First-principles data

vdW-DF-cx predicts that ordered Na₀.₅Li₀.₅H [P4/mmm, #123] has an energy of mixing ΔE_mix (reference states: NaH and LiH, both in space group Fm-3m) of 61.79 meV/atom.